First-principles data

Crystal & Symmetry & Case & Method & Remark & Result \\
\hline
BeSiAsP & Cc & Be on Si's site & r2SCAN with HSE06 band edges & further charges may be stable & acceptor ionization energy (0/-) 0.25 eV; (0/-) charge transition level below the CBM 1.46 eV; (-/2-) charge transition level above the VBM 0.59 eV; (-/2-) charge transition level below the CBM 1.12 eV \\
C8H7KO2S & P21/c & Va_S & r2SCAN+rVV10 with HSE06 band edges & - & (2+/+) charge transition level above the VBM 0.94 eV; (2+/+) charge transition level below the CBM 3.37 eV; (+/0) charge transition level above the VBM 1.70 eV; donor ionization energy (+/0) 2.61 eV \\
potassium disilicate & Cc & Va_K, at (0.16, 0.22, 0.6), Wyckoff 4a & r2SCAN with HSE06 band edges & further charges may be stable & acceptor ionization energy (0/-) 2.01 eV; (0/-) charge transition level below the CBM 4.16 eV \\
Ga2SiSe & I-42d & interstitial Se & r2SCAN with HSE06 band edges & further charges may be stable & (0/2-) charge transition level above the VBM 1.51 eV; (0/2-) charge transition level below the CBM 0.24 eV \\
Tl2GeSe3 & P-1 & Ge on Se's site, site 2i at 0.48 0.6 0.74 & DFT-HSE06 & further charges may be stable & (2+/+) charge transition level above the VBM 0.64 eV; (2+/+) charge transition level below the CBM 0.95 eV; (+/0) charge transition level above the VBM 0.83 eV; donor ionization energy (+/0) 0.76 eV; (0/2-) charge transition level above the VBM 1.20 eV; (0/2-) charge transition level below the CBM 0.40 eV \\
Ca3Al2P4 & C2/c & P vacancy, site 8f at 0.16 0.09 0.94 & DFT-HSE06 & - & acceptor ionization energy (0/-) 1.68 eV; (0/-) charge transition level below the CBM 0.25 eV \\
bismuthinite (bismuth sulfide) & - & substitutional vanadium on the Bi site, 4c site (0.01, 0.25, 0.17) & DFT-HSE06 & - & (3+/2+) charge transition level above the VBM 0.29 eV; (3+/2+) charge transition level below the CBM 1.69 eV; (2+/+) charge transition level above the VBM 0.48 eV; (2+/+) charge transition level below the CBM 1.51 eV; (+/0) charge transition level above the VBM 0.77 eV; donor ionization energy (+/0) 1.22 eV \\
Al4CaS7 & Pmn21 & Si_Al, on the 4b lattice site at 0.12, 0.65, 0.22 & r2SCAN with HSE06 band edges & - & (+/-) charge transition level above the VBM 3.31 eV; (+/-) charge transition level below the CBM 1.20 eV \\
Bi2Si3O9 & P63/m & F on O's site, site 12i at 0.08 0.66 0.61 & DFT-HSE06 & - & (+/-) charge transition level above the VBM 4.10 eV; (+/-) charge transition level below the CBM 0.99 eV \\
monoclinic zirconia & P21/c & Va_O-Ga_Zr & PBE0 & - & (2+/+) charge transition level above the VBM 0.86 eV; (+/-) charge transition level above the VBM 4.12 eV; (-/2-) charge transition level above the VBM 5.45 eV; (2-/3-) charge transition level above the VBM 5.57 eV \\
trigonal lithium niobate & - & Ga_Li & DD-RSH-CAM & further charges may be stable & (2+/+) charge transition level above the VBM 4.84 eV; (2+/+) charge transition level below the CBM 1.36 eV \\
β-Ga2O3 & C2/m & C on O's site next to Li on Ga's site & DFT-HSE06 & C_O–Li_Ga(-1) has rearranged away from the named sites & (2+/-) charge transition level above the VBM 3.47 eV; (2+/-) charge transition level below the CBM 0.71 eV \\
ordered Mg0.5Cd0.5O & R3m & F_O, at (0, 0, 0.89), Wyckoff 3a & r2SCAN with HSE06 band edges & - & (+/0) charge transition level above the VBM 2.12 eV; donor ionization energy (+/0) 0.06 eV \\
hafnium tetraiodide & C2/c & Cu_i & DFT-HSE06 & - & (+/0) charge transition level above the VBM 2.35 eV; donor ionization energy (+/0) 0.51 eV; acceptor ionization energy (0/-) 2.64 eV; (0/-) charge transition level below the CBM 0.23 eV \\
Sn2CdBeAs4 & I-4 & Sb_Sn, 2d site at (0, 0.5, 0.75) & r2SCAN+rVV10 with HSE06 band edges & - & (+/0) charge transition level above the VBM 0.83 eV; donor ionization energy (+/0) 0.01 eV \\
MgBeS2 & I-42d & interstitial H & DD-RSH-CAM & - & (+/-) charge transition level above the VBM 2.91 eV; (+/-) charge transition level below the CBM 2.09 eV \\
HgAg2SiS4 & Pmn21 & Li_Hg & DFT-HSE06 & - & acceptor ionization energy (0/-) 0.07 eV; (0/-) charge transition level below the CBM 1.58 eV \\
Bi2Ca2Se5 & P-3m1 & Va_Bi & r2SCAN+rVV10 with HSE06 band edges & further charges may be stable & (+/3-) charge transition level above the VBM 0.54 eV; (+/3-) charge transition level below the CBM 0.90 eV \\
WO8P2 & C2/m & S_O, on the 4i (0.01, 0, 0.76) site & DFT-HSE06 & further charges may be stable & (4+/3+) charge transition level above the VBM 1.17 eV; (4+/3+) charge transition level below the CBM 2.43 eV; (3+/0) charge transition level above the VBM 1.44 eV; (3+/0) charge transition level below the CBM 2.15 eV \\
ordered Cd0.5Zn0.5Te & R3m & Va_Te, at (0, 0, 0.62), Wyckoff 3a & DD-RSH-CAM & - & (2+/0) charge transition level above the VBM 0.59 eV; (2+/0) charge transition level below the CBM 1.52 eV; (0/2-) charge transition level above the VBM 1.88 eV; (0/2-) charge transition level below the CBM 0.23 eV \\
wurtzite AlN & P63mc & Y on Al's site next to Zr on Al's site & DFT-HSE06 & - & (+/0) charge transition level above the VBM 4.35 eV; donor ionization energy (+/0) 1.25 eV; acceptor ionization energy (0/-) 4.95 eV; (0/-) charge transition level below the CBM 0.65 eV \\
HfZrO4 & Pc & Zr vacancy, an ordered alloy & PBE0 & v_Zr(0) can rearrange into a lower defect; the host may rearrange around v_Zr(0); the host may rearrange around v_Zr(-1); v_Zr can rearrange into a lower defect & acceptor ionization energy (0/-) 1.92 eV \\
Cd3BeTe4 & I-42m & Be vacancy & r2SCAN+rVV10 with HSE06 band edges & - & acceptor ionization energy (0/-) 0.39 eV; (0/-) charge transition level below the CBM 1.68 eV; (-/2-) charge transition level above the VBM 0.55 eV; (-/2-) charge transition level below the CBM 1.52 eV \\
NiAgSbS3 & P212121 & Ni_Ag & r2SCAN with HSE06 band edges & - & (+/0) charge transition level above the VBM 0.87 eV; donor ionization energy (+/0) 0.85 eV; acceptor ionization energy (0/-) 1.40 eV; (0/-) charge transition level below the CBM 0.33 eV \\
barium cadmium tantalate & P-3m1 & W_Ta & DFT-HSE06 & - & (+/0) charge transition level above the VBM 3.74 eV; donor ionization energy (+/0) 1.35 eV; acceptor ionization energy (0/-) 4.20 eV; (0/-) charge transition level below the CBM 0.89 eV; (-/2-) charge transition level above the VBM 4.59 eV; (-/2-) charge transition level below the CBM 0.51 eV \\
HgTe & P3221 & I on Te's site & DFT-HSE06 & - & (+/0) charge transition level above the VBM 0.95 eV; donor ionization energy (+/0) 0.00 eV \\
zincite (zinc oxide) & - & Va_Zn-Cu_Zn & DFT-HSE06 & - & (+/0) charge transition level above the VBM 0.37 eV; donor ionization energy (+/0) 2.16 eV; acceptor ionization energy (0/-) 0.74 eV; (0/-) charge transition level below the CBM 1.79 eV; (-/2-) charge transition level above the VBM 1.17 eV; (-/2-) charge transition level below the CBM 1.36 eV \\
Ti2Ca3O7 & Cmc21 & N_O, on the 8b lattice site at 0.08, 0.04, 0.24 & DFT-HSE06 & further charges may be stable & (3+/-) charge transition level above the VBM 2.03 eV; (3+/-) charge transition level below the CBM 2.03 eV \\
Bi2Si2O7 & C2/m & O_i & r2SCAN with HSE06 band edges & - & (+/0) charge transition level above the VBM 0.36 eV; donor ionization energy (+/0) 3.12 eV; acceptor ionization energy (0/-) 1.26 eV; (0/-) charge transition level below the CBM 2.22 eV; (-/2-) charge transition level above the VBM 1.27 eV; (-/2-) charge transition level below the CBM 2.22 eV \\
SnMgP2 & I-42d & Co_Sn & DFT-HSE06 & - & (+/0) charge transition level above the VBM 0.10 eV; donor ionization energy (+/0) 1.99 eV; acceptor ionization energy (0/-) 0.43 eV; (0/-) charge transition level below the CBM 1.66 eV; (-/2-) charge transition level above the VBM 0.92 eV; (-/2-) charge transition level below the CBM 1.17 eV \\
bismuth telluroiodide & P21/m & Te_I & r2SCAN+rVV10 with HSE06 band edges & further charges may be stable & acceptor ionization energy (0/-) 0.23 eV; (0/-) charge transition level below the CBM 1.50 eV \\
silver fluorosulfate & P21 & Va_F, at (0.24, 0.76, 0.62), Wyckoff 2a & DD-RSH-CAM & further charges may be stable & (+/-) charge transition level above the VBM 3.91 eV; (+/-) charge transition level below the CBM 3.46 eV \\